Computed values

optB86b-vdW gives a 4-layer stack of InSe in AbbA BccB AbbA BaaB stacking (stacking notation starts at the bottom, capitals mark anions) (remark: not checked against measurements) a valence band edge Ev relative to the vacuum above the top surface of -5.610 eV and a CB edge position vs. top vacuum level of -4.933 eV.

rev-vdW-DF2 with spin-orbit coupling gives multilayer MoSe2 with 4 layers in AbA–BcB–CbC–BcB registry (stacking notation starts at the bottom, capitals mark anions) (remark: not checked against measurements) an E_VBM(Γ) − E_vac (top side) of -5.236 eV, a layer 1 contribution to the VBM (layers counted from the bottom) of 9 %, a layer 2 contribution to the VBM (layers counted from the bottom) of 40 %, a layer 3 contribution to the VBM (layers counted from the bottom) of 41 %, a layer 4 contribution to the VBM (layers counted from the bottom) of 10 % and an EC − E_vac,top at 0.56 of the Γ→K path of -4.315 eV.

r2SCAN+rVV10 gives a 4-layer stack of BN in Ab Bc Ca Ac stacking (sites lettered from the bottom, anions in capitals) (remark: not checked against measurements) a VBM at K relative to the vacuum level above of -5.850 eV, a layer 1 contribution to the VBM (layers counted from the bottom) of 100 %, a layer 2 contribution to the VBM (layers counted from the bottom) of 0.00 %, a layer 3 contribution to the VBM (layers counted from the bottom) of 0.00 %, a layer 4 contribution to the VBM (layers counted from the bottom) of 0.00 % and a CB edge position (M point) vs. top vacuum level of -1.179 eV.

rev-vdW-DF2 predicts that a 5-layer stack of MoS2 in AbA CaC BcB CbC BaB stacking (sites lettered from the bottom, anions in capitals) (remark: not checked against measurements) has a valence band edge Ev relative to the vacuum above the top surface of -5.557 eV and a CB edge position vs. top vacuum level of -4.631 eV.

HSE06 on r2SCAN+rVV10 geometries predicts that a van der Waals stack of 3 WSe2 monolayers arranged as AbA/BcB/CbC (stacking notation starts at the bottom, capitals mark anions) (remark: not checked against measurements) has an E_VBM(Γ) − E_vac (top side) of -5.313 eV, a layer 1 contribution to the VBM (layers counted from the bottom) of 18 %, a layer 2 contribution to the VBM (layers counted from the bottom) of 59 %, a layer 3 contribution to the VBM (layers counted from the bottom) of 23 %, an EC − E_vac,top at 0.53 of the Γ→K path of -3.561 eV and a layer-projected weight of the conduction band minimum (CBM) on layer 1 from the bottom of 27 %.

rev-vdW-DF2 with spin-orbit coupling gives a 3-layer stack of α-In2Se3 (fourfold side down) in AbBcA BaAcB AbBcA stacking (stacking notation starts at the bottom, capitals mark anions) (remark: not checked against measurements; rough, as the gap is nearly or fully closed) a top of the valence band at 0.30 of the distance from Γ to M referred to the vacuum level above of -6.459 eV, a layer 1 contribution to the VBM (layers counted from the bottom) of 0.00 %, a layer 2 contribution to the VBM (layers counted from the bottom) of 0.00 %, a layer 3 contribution to the VBM (layers counted from the bottom) of 100 %, an EC − E_vac,top at 0.15 of the Γ→K path of -6.519 eV and a layer-projected weight of the conduction band minimum (CBM) on layer 1 from the bottom of 29 %.

rev-vdW-DF2 with spin-orbit coupling predicts that an antiparallel bilayer of WS2 in AbA CbC stacking (sites lettered from the bottom, anions in capitals) (remark: not checked against measurements) has an E_VBM(Γ) − E_vac (top side) of -5.582 eV, a layer 1 contribution to the VBM (layers counted from the bottom) of 50 %, a layer 2 contribution to the VBM (layers counted from the bottom) of 50 %, an EC − E_vac,top at 0.53 of the Γ→K path of -4.182 eV, a layer-projected weight of the conduction band minimum (CBM) on layer 1 from the bottom of 50 % and a layer-projected weight of the conduction band minimum (CBM) on layer 2 from the bottom of 50 %.

rev-vdW-DF2 predicts that a vertical heterostructure of WS2, MoS2 and WS2 monolayers stacked AbA CaC AcA from the bottom up (stacking written from the bottom layer up, anion sites capitalized, lattice mismatch fully accommodated by strain) (remark: not checked against measurements) has a valence band edge Ev relative to the vacuum above the top surface of -5.495 eV and a CB edge position vs. top vacuum level of -4.399 eV.